DFT results

Q: What does r2SCAN give for L12 PtNi₃ (remark: doubtful)?
A: The mean Fermi speed is 2.647 10⁵ m/s.

Q: What does PBE give for tetragonal InGaPAs (space group P4̄m2) (-3.6% (110) biaxial strain, out-of-plane dimension fixed)?
A: The mean nearest-neighbour (NN) spacing is 2.442 Å, the shortest Ga–X distance (X in the first shell) is 2.385 Å and the maximum first-shell Ga–neighbour separation r_max is 2.432 Å.